## BeCu$_2$I$_4$ (I$\bar{4}$2m)
DFT (PBEsol) results
Debye characteristic temperature from elastic data: 179.7 K

## YV$_2$Pd$_9$ (P4/mmm), neutral antisite vanadium on the palladium sublattice (site 3 of 4), 24 atoms per supercell
DFT (PBEsol) results
density of electronic states g(E) within roughly 0.4 eV on either side of the Fermi level: 0.887 states/eV per atom
spin polarization near the Fermi level: 31.16 %
total spin magnetic moment of the cell: 2.471 μB
largest atomic spin magnetic moment: 1.255 μB

## Ag$_2$Cu$_2$In (R$\bar{3}$m), (10$\bar{1}$1)-oriented surface, 10.0 Å slab
DFT (PBEsol) results
density of electronic states g(E) within roughly 0.2 eV on either side of the Fermi level: 0.303 states/eV per atom

## NiCuZnAl (F-43m)
DFT (PBEsol) results
C44: 112.5 GPa
ν (Hill average): 0.346

## LiNbO3-type ZnSnO$_3$, substitutional cadmium impurity at the zinc site (CdZn), 1 of 8 replaced
B3LYP results
computed maximum bandgap in the neighbourhood of the Fermi energy: 3.266 eV
computed gap between the highest occupied and lowest unoccupied levels: 3.266 eV
measured: undoped ZnSnO3 (R3c): band gap = 3.4 eV

## Ag4Al (I4/m)
EAM (force field) results
C44: 43.83 GPa
ν (Hill average): 0.361
polycrystalline longitudinal sound velocity: 3.913 km s⁻¹
aggregate shear-wave velocity V$_S$: 1.827 km s⁻¹
Debye characteristic temperature from elastic data: 238.6 K

## NbW$_3$Si$_8$ (P4/mmm), substitutional zinc impurity at the silicon site (ZnSi) (site 4 of 4), 1 of 32 replaced
r²SCAN+SOC results
density of electronic states g(E) within roughly 0.4 eV on either side of the Fermi level: 0.207 states/eV per atom

## Ag5Cu3 (P4/mmm), Li substituting for Ag (site 2 of 3), 1 in 20
r2SCAN meta-GGA results
substitutional energy: -0.39 eV